DFT results

| Formula | System | Functional | Remark | Result |
|---|---|---|---|---|
| amorphous HfO₂ with 6.7 OH/nm² | reaction O-H* + HfCp(OMe)3 → O-Hf(OMe)3* + CpH (HfCp(OMe)3 = (cyclopentadienyl)trimethoxohafnium) at a full inhibitor layer of butanethiol (bound by BuSH + OH* → C4H9S* + H2O; 3.3 per nm²), 1.19 nm² cell | r²SCAN+rVV10 | one patch of a glass that a learned potential made | Bader partial charge on the reacting O atom in the transition-state structure -1.28 e; Bader partial charge on the reacting H atom in the transition-state structure 0.44 e; Bader partial charge on the reacting Hf atom in the transition-state structure 2.61 e; Bader partial charge on the reacting C atom in the transition-state structure -0.24 e |
| clean W(110) | reaction Hf(NMe2)4 → Hf(NMe2)3* + NMe2* (Hf(NMe2)4 = tetrakis(dimethylamido)hafnium) at a full inhibitor layer of butyltrihydroxysilane (bound by Si(nBu)(OH)3 → SiC4H11O3* + ½ H2; 5.4 per nm²), 1.48 nm² cell, gas at 10 Pa | transition-state theory on rev-vdW-DF2//r²SCAN+rVV10 | not checked against measurements; a surface atom is drawn up, over an unknown barrier; from a constrained structure, not a true saddle; its electronic state is in doubt; the final products' energy is unknown; with estimated vibrations | log10 of the net rate per site in s⁻¹ at 150 °C, ignoring competing reactions -159.2; log10 of the net rate per site in s⁻¹ at 250 °C, ignoring competing reactions -130.1; log10 of the net rate per site in s⁻¹ at 350 °C, ignoring competing reactions -110.3 |
| clean Ru(0001) | tris(acetylacetonato)ruthenium adsorbed on a full inhibitor layer of bis(dimethylamino)dimethylsilane (bound by SiMe2(NMe2)2 → SiC6H17N2* + ½ H2; 1.9 per nm²), less one molecule per cell,, 1.57 nm² cell, gas at 10 Pa | transition-state theory on optB88-vdW//r²SCAN+rVV10 | not checked against measurements; it binds more strongly between the inhibitors; rates may be too high at low temperature; with estimated vibrations | log10(equilibrium coverage) of the molecularly adsorbed species at 250 °C, as a fraction of sites and with reactions neglected -1.6 |
| clean (100) surface of TiN | reaction [C4H9S]* + AlH3(NMe3) → H* + [C4H9S]AlH2(NMe3) (AlH3(NMe3) = trihydrido(trimethylamine)aluminium) at a full inhibitor layer of butanethiol (bound by BuSH → C4H9S* + ½ H2; 5.6 per nm²), less one molecule per cell,, 1.78 nm² cell, gas at 10 Pa | transition-state theory on optB88-vdW//r²SCAN+rVV10 | not checked against measurements; from a constrained structure, not a true saddle; its electronic state is in doubt; the products lie above the transition state; the reference layer relaxed to a lower form; the separated products may be too high; the top may be a constrained point on the way into the layer; with estimated vibrations | log10 of the net rate per site in s⁻¹ at 150 °C, ignoring competing reactions -7.2; log10 of the net rate per site in s⁻¹ at 250 °C, ignoring competing reactions -4.6; log10 of the net rate per site in s⁻¹ at 350 °C, ignoring competing reactions -3.0 |
| dried a-SiO₂ with strained, exposed Si sites and 1.4 free OH/nm² | reaction O-H* + Hf(MeCp)2Me(OMe) → O-Hf(MeCp)2(OMe)* + CH4 (Hf(MeCp)2Me(OMe) = methoxo(methyl)bis(methylcyclopentadienyl)hafnium), 1.45 nm² cell | ωB97M-V//r²SCAN+rVV10 | not checked against measurements; one patch of a glass that a learned potential made; the slab has a lower form | ΔEr for forming the adsorbed products from the non-interacting reactants -2.72 eV; overall reaction energy, separated reactants to separated products -2.56 eV; annealed-surface reaction energy, separated reactants to separated products -2.76 eV; desorption energy E_des of the gas-phase product 0.16 eV |